crystal & space group & system & method & remark & formation energy per atom [eV/atom] \\
\hline
Sn8Ni3Mn & P422, tetragonal & - & DFT-PBEsol & - & -0.2 \\
Sr3Pd2As3 & Cmcm & - & DFT-r2SCAN & - & -1.1 \\
AuAgCoY8 & Cm, monoclinic & - & MS-B86bl & - & -0.3 \\
AlGaB2N4 & P3m1, trigonal & - & DFT-PBEsol & - & -0.8 \\
Al2SbBi & I-42d, tetragonal & - & DFT (LDA) & doubtful: it includes the strain energy of another functional's geometry & 0.0 \\
W2ReMoS6Se2 & - & sheet & DFT-HSE06 & doubtful: it includes the strain energy of another functional's geometry & -0.7 \\
Cu2ZrTeS2 & C2/m & - & PET-OMAD-S (machine-learned potential) & - & -0.8 \\
Cu2BeSiTe4 & I-42m, tetragonal & - & DFT-r2SCAN & - & -0.2 \\
Hf3La4O12 & R-3, rhombohedral & - & DFT-r2SCAN & - & -3.9 \\
RhIr2Nb & P4/mmm, tetragonal & - & DFT-r2SCAN & - & -0.6 \\
Sn2RbKO3 & R-3m, rhombohedral & - & DFT-HSE06 & - & -1.4 \\
Zn3Cu2AuHf3 & P-62m, hexagonal & - & optB88-vdW & doubtful: it includes the strain energy of another functional's geometry & -0.3 \\
ZrAg2 & I4/mmm & - & PET-OMAD-S (machine-learned potential) & - & -0.1 \\
Y4CSn2 & I4/mmm, tetragonal & - & r²SCAN+rVV10 & - & -0.9 \\
MnMg5S6 & C2/m, monoclinic & - & MS2 & doubtful: it includes the strain energy of another functional's geometry & -1.4 \\
PtSnS2Se2 & Cm, monoclinic & sheet, layer count 1 & rVV10 & - & -0.3 \\